First-principles data

Pd2Si (P-62m), (10-10) surface, 22.4 Å film | PBEsol | specific surface energy 1.71 J m-2
ordered W0.75Mo0.25Si2(010) slab (Immm), 7.9 Å thick film | PET-MAD-S 1.6 (machine-learned potential) | specific surface energy 2.14 J m-2
chalcopyrite cadmium germanium phosphide(110) slab, 6.1 Å thick film | PBEsol | specific surface energy 0.75 J m-2
ordered ZnSe0.5Te0.5(11-20) slab (P3m1), 6.1 Å thick film | PET-OMAD-S (machine-learned potential) | specific surface energy 0.29 J m-2
ordered RuP0.5As0.5(100) slab (Pmn21), 8.0 Å thick film | PBEsol | specific surface energy 1.59 J m-2
In2Ga2AlSb5 (R3m), (11-20) surface, 6.8 Å film | PET-MAD-S 1.6 (machine-learned potential) | specific surface energy 0.54 J m-2
Pd2Ni3(100) slab (C2/m), 7.4 Å thick film | MEAM (force field) | specific surface energy 1.75 J m-2
ZrN (P63/mmc), (10-10) surface, 11.0 Å film | PBEsol | specific surface energy 1.75 J m-2
TiIrSi2(010) slab (Pmc21), 9.3 Å thick film | PBE (remark: doubtful: it includes the strain energy of another functional's geometry) | specific surface energy 1.60 J m-2
Si2CGe (R3m), (11-20) surface, 5.0 Å film | PBE+D3(BJ) (remark: doubtful: it includes the strain energy of another functional's geometry) | specific surface energy 0.93 J m-2
In2GaNAs2(100) slab (Imm2), 5.9 Å thick film | SevenNet-l3i5 (machine-learned potential) | specific surface energy 0.36 J m-2
ZrTiSi2 (Pmc21), (010) surface, 15.3 Å film | SevenNet-0 (machine-learned potential) | specific surface energy 2.03 J m-2
mohite (dicopper tin trisulfide), (010) facet, 11.4 Å thick film | PET-OMat-S (machine-learned potential) | specific surface energy 0.40 J m-2
MoRe (R-3m), (10-10) surface, 6.4 Å film | PET-OMat-S (machine-learned potential) | specific surface energy 2.89 J m-2
Rh2O3(II)-type indium sesquioxide(010) slab, 5.5 Å thick film | r2SCAN | specific surface energy 1.50 J m-2
wurtzite HgSe (P63mc), (11-20) surface, 6.6 Å film | Stillinger-Weber (force field) | specific surface energy 0.53 J m-2
MnP-type NiSi (Pnma), (001) surface, 5.5 Å film | PBEsol | specific surface energy 2.06 J m-2
FeCoNi(11-20) slab (P3m1), 4.9 Å thick film | LDA (remark: doubtful: it includes the strain energy of another functional's geometry) | specific surface energy 3.25 J m-2
manganese arsenide (MnAs) (Pnma), (001) facet, 11.9 Å thick film | MACE-MPA-0 (machine-learned potential) | specific surface energy 0.98 J m-2
Fe2CoNi(110) slab (Pmmm), 3.9 Å thick film | SevenNet-0 (machine-learned potential) | specific surface energy 1.84 J m-2
WCu5 (P6322), (10-10) surface, 7.8 Å film | PET-OMat-S (machine-learned potential) | specific surface energy 2.08 J m-2
Ni2GaSb(100) slab (Pmn21), 5.5 Å thick film | PBE (remark: doubtful: it includes the strain energy of another functional's geometry) | specific surface energy 1.12 J m-2
potassium lutetium tetrafluoride (KLuF4) (R-3m), (11-20) facet, 3.9 Å thick film | PET-MAD-S 1.6 (machine-learned potential) | specific surface energy 0.37 J m-2
AgAs2(001) slab (Pnnm), 4.5 Å thick film | PET-OMAD-S (machine-learned potential) | specific surface energy 0.68 J m-2
γ′-Cu3Al(100) slab, 8.3 Å thick film | EAM (force field) | specific surface energy 1.24 J m-2
CaMg2Sb2(0001) slab (P-3m1), 22.4 Å thick film | r2SCAN+rVV10 (remark: doubtful: it includes the strain energy of another functional's geometry) | specific surface energy 0.68 J m-2
Cs2Au2Br3Cl3(110) slab (Fmm2), 16.1 Å thick film | vdW-DF2 (remark: doubtful: it includes the strain energy of another functional's geometry) | specific surface energy 0.22 J m-2
SrCu2As2(100) slab (I4/mmm), 8.3 Å thick film | SevenNet-0 (machine-learned potential) | specific surface energy 0.56 J m-2
zirconium monosulfide (ZrS) (P4/nmm), (001) facet, 10.7 Å thick film | PBEsol (remark: doubtful: it includes the strain energy of another functional's geometry) | specific surface energy 0.49 J m-2
hafnium germanate (HfGeO4) (I-4m2), (100) facet, 7.7 Å thick film | PET-MAD-S 1.6+D3(BJ) (machine-learned potential) | specific surface energy 1.15 J m-2
trirutile magnesium tantalate(001) slab, 9.2 Å thick film | PBE (remark: doubtful: it includes the strain energy of another functional's geometry) | specific surface energy 1.89 J m-2
ReSTe(001) slab (F-43m), 10.2 Å thick film | r2SCAN (remark: doubtful: it includes the strain energy of another functional's geometry) | specific surface energy 0.59 J m-2